First-principles data

Q: What does GGA-PBE give for orthorhombic RhPd$_3$Pt$_2$Si$_3$ [Amm2, #38]?
A: The shear modulus is 47.7 GPa and the Young's modulus is 132 GPa.

Q: What does a test of r2SCAN's magnetic order (no splitting calculated) give for triclinic K$_6$CuSi$_2$O$_8$ [P-1, #2]?
A: The mean altermagnetic splitting in HSE06 is 0.000 eV.

Task: estimate the r2SCAN linear response, mean field result for monoclinic CuFeO(PO$_4$) [C2/c, #15] (transition: Néel).
Answer: mean-field Néel temperature by linear response 416 K

Task: estimate the r2SCAN+rVV10 result for triclinic CaSiO(OH)$_3$Cl [P1, #1].
Answer: density 2.35 g/cm³ and cohesive energy 4.81 eV/atom

Task: estimate the r²SCAN result for monoclinic Ag$_3$NbO$_4$ [P2/c, #13].
Answer: net magnetic moment 0.00 μB per atom

Q: What does r2SCAN+rVV10 give for orthorhombic Cu$_2$GaAlSe$_4$ [P222$_1$, #17]?
A: The net magnetic moment is 0.00 μB per atom.

Q: What does r²SCAN give for monoclinic Ca$_{16}$Pd$_3$SnO$_{24}$ [P2/m, #10]?
A: The formation energy is -2.54 eV per atom.

Q: What does r²SCAN give for trigonal EuInGeH [P3m1, #156]?
A: The shear modulus is 34.4 GPa and the Young's modulus is 83 GPa.